Simulation summary

[PET-MAD-S 1.6 (machine-learned potential)] cubic LaPd₃Se₄ in #223 (remark: without LO-TO splitting): maximum zone-center phonon frequency (no LO-TO splitting) = 242 cm^-1
[PBEsol] trigonal Nb₂CN in #164, (0001) biaxial strain, ε = +2%: unit-cell parameter a = 3.073 Å, unit-cell parameter c = 5.365 Å, mass per unit volume = 8.016 g cm⁻³, average distance from each atom to its closest neighbor = 2.217 Å, shortest N–X distance (X in the first shell) = 2.239 Å, longest N–neighbour distance in the first coordination sphere = 2.239 Å
[optB88-vdW] CdI2-type platinum(IV) selenide, uniaxially strained by -1% along [11̄00] (remark: doubtful: it relaxed to a cell whose proportions differ from the given one's by over 8%; without LO-TO splitting): maximum zone-center phonon frequency (no LO-TO splitting) = 217 cm^-1
[MACE-MPA-0 (machine-learned potential)] tetragonal La₃FeAl₂O₉ in #123, (001) biaxial strain, ε = -3%: average volume per atom = 11.1 Å³ per atom